Cu2MgSbS4 (space group I-42m, No. 121) by r²SCAN => permittivity at 633 nm (ε1) 8.7, permittivity at 633 nm (ε2) 2.5
K2BeGeSe4 (space group I-4, No. 82) by HSE => calculated least direct gap 3.06 eV, calculated band gap with spin-orbit coupling 2.81 eV
GaHf4Se8 (space group R-3m, No. 166) by r2SCAN+rVV10 => states at the Fermi level 0.31 per eV per atom
GaVS2 (space group P-6m2, No. 187) by r²SCAN => absorption of a small sphere in water (400 to 700 nm) 19 μm²/μm³, absorption of a small sphere in water (700 to 1350 nm) 5.6 μm²/μm³
Tl2GaF8 (space group C2/m, No. 12) by r²SCAN => unscreened plasma energy of free electrons 2.27 eV, least unscreened plasma energy over polarisations 1.54 eV, lowest plasmon 1.91 eV, interband onset 4.52 eV, width of clear window above plasmon 2.60 eV, sunlight absorbed by an opaque piece 68 %
MgInBi (space group F-43m) by r2SCAN+rVV10 => mean Bader charge (Mg) 1.48 e, mean Bader charge (In) -0.28 e, mean Bader charge (Bi) -1.20 e
Ca6RhPd5 (space group Cmmm, No. 65) by r²SCAN => shear modulus 18.3 GPa, Young's modulus 50.1 GPa, Poisson ratio 0.37, density 5.73 g/cm³, hydrostatic bulk modulus 63.7 GPa, universal anisotropy index 2.1
Ti2Pd2Au (space group Cmcm, No. 63) by r²SCAN => resistivity times mean free path along worst axis 20.2 ×10⁻¹⁶ Ω m²
Mg2RuH6 (space group Fm-3m, No. 225) by HSE => calculated band gap 4.53 eV
Ni2CrSe6 (space group C2/m) by r2SCAN+rVV10 => magnetisation 0.17 T, spin polarisation at Fermi level 20 %
BaAgTe2Se4 (space group I-42m) by r2SCAN+rVV10 => volume 28.3 Å³/atom
BaCu4Al2 (space group I4/mcm, No. 140) by r²SCAN => formation energy -0.17 eV/atom
Ta3Nb13 (space group Amm2) by r²SCAN => elastic constant (C44) 59.0 GPa, elastic constant (C55) 21.6 GPa, elastic constant (C66) 21.2 GPa
La6Rh2PtN (space group R3) by r²SCAN => nearest neighbours (La–N) 2.61 Å, nearest neighbours (La–Rh) 2.86 Å, nearest neighbours (La–Pt) 2.95 Å
KLi2SbS4 (space group I-42m, No. 121) by r²SCAN => quadrupole coupling size (Li) 0.152 MHz, highest NQR line (Li) 0.076 MHz, field gradient Vzz (Sb) -0.84 ×10²¹ V/m², field gradient's asymmetry (Sb) 0.00, quadrupole coupling size (Sb) 11.0 MHz, highest NQR line (Sb) 3.30 MHz
Ba3AgSbO6 (space group R-3c) by r²SCAN => electrons per atom (filled shells, Ag 4d) 9.9, band centre from the valence band top (filled shells, Ag 4d) -2.15 eV, electrons per atom (filled shells, Ba 5p) 5.9, band centre from the valence band top (filled shells, Ba 5p) -11.20 eV, electrons per atom (filled shells, Sb 5s) 0.7, band centre from the valence band top (filled shells, Sb 5s) -7.49 eV
Mg8ZnGa2 (space group Immm) by r²SCAN => quadrupole coupling size (Ga) 10.2 MHz, highest NQR line (Ga) 5.68 MHz
Ca8ZnIn2 (space group C2/m) by r²SCAN => plasma frequency 1.62 eV, rms Fermi velocity 3.04 ×10⁵ m/s, resistivity times mean free path 63.0 ×10⁻¹⁶ Ω m², lowest plasma frequency 1.34 eV, highest plasma frequency 1.92 eV, resistivity times mean free path along best axis 49.0 ×10⁻¹⁶ Ω m²
Fe15Si (space group Pm-3m, No. 221) by r²SCAN => electrons per atom (filled shells, Fe 3d) 6.8, band centre from the Fermi level (filled shells, Fe 3d) -2.40 eV, electrons per atom (filled shells, Si 3p) 3.3, band centre from the Fermi level (filled shells, Si 3p) -4.52 eV
EuBi2S4 (space group Pnma, No. 62) by r²SCAN => mean Bader basin volume (Eu) 20.0 Å³, mean Bader basin volume (Bi) 22.1 Å³, mean Bader basin volume (S) 27.3 Å³
AgAl7 (space group Fm-3m, No. 225) by r²SCAN => volume 16.1 Å³/atom
NaLi3(NO3)4 (space group R32, No. 155) by r²SCAN => electron effective mass 3.60 m_e
Ti4ZnSn (space group C2/m, No. 12) by r²SCAN => electrons per atom (filled shells, Sn 5p) 3.3, band centre from the Fermi level (filled shells, Sn 5p) -3.07 eV
GaTe (gallium telluride) (space group R3m, No. 160) by r2SCAN+rVV10 => electron effective mass 0.27 m_e
ScHf2P (space group Cmcm, No. 63) by r²SCAN => shear modulus 66.0 GPa, Young's modulus 167 GPa, Poisson ratio 0.26, density 9.19 g/cm³, hydrostatic bulk modulus 117 GPa, universal anisotropy index 0.42
Cu2Fe5(PO4)6 (space group P-1, No. 2) by r2SCAN+U => elastic constant (C24) 13.4 GPa, elastic constant (C25) -9.5 GPa, elastic constant (C26) 0.8 GPa, elastic constant (C34) -4.0 GPa, elastic constant (C35) -10.1 GPa, elastic constant (C36) 3.0 GPa
NaPb2Cl5 (space group Cmcm, No. 63) by r2SCAN+rVV10 => field gradient Vzz (Na) -0.22 ×10²¹ V/m², field gradient's asymmetry (Na) 0.53, quadrupole coupling size (Na) 0.542 MHz, highest NQR line (Na) 0.283 MHz, field gradient Vzz (Pb) -7.78 ×10²¹ V/m², field gradient's asymmetry (Pb) 0.57
Zn2PtBr8 (space group C2/m, No. 12) by r2SCAN+rVV10 => mean Bader charge (Zn) 1.02 e, mean Bader charge (Pt) 0.62 e, mean Bader charge (Br) -0.33 e
Sc3CoAs2 (space group Pnma) by r²SCAN => electrons per atom (filled shells, Sc 3d) 1.9, band centre from the Fermi level (filled shells, Sc 3d) -2.23 eV, electrons per atom (filled shells, Co 3d) 8.0, band centre from the Fermi level (filled shells, Co 3d) -1.77 eV, electrons per atom (filled shells, As 4s) 1.6, band centre from the Fermi level (filled shells, As 4s) -11.87 eV
Sn2SiSe4 (space group P2_1/m, No. 11) by r2SCAN+rVV10 => gap slope with pressure -175 meV/GPa, calculated gap slope with log volume 3.64 eV, calculated least direct gap slope with log volume 0.49 eV, hydrostatic bulk modulus 20.8 GPa
CaAu4In (space group Cmmm, No. 65) by r²SCAN => colour CIELAB (L*) 86, colour CIELAB (a*) 0.00, colour CIELAB (b*) 2, colour CIELAB (C*) 2
LiBiHfS4 (space group Imma) by r²SCAN => calculated least direct gap 1.41 eV, calculated band gap with spin-orbit coupling 1.36 eV